Computed values

Formula, Functional, Remark, Migration barrier of the Sb interstitial or interstitialcy (along [001]) [eV]
antimony diffusion along the Σ5 (310)[001] symmetric tilt grain boundary in fcc rhodium, r2SCAN, this method missed its lab check; may depend on the cell's width, 0.49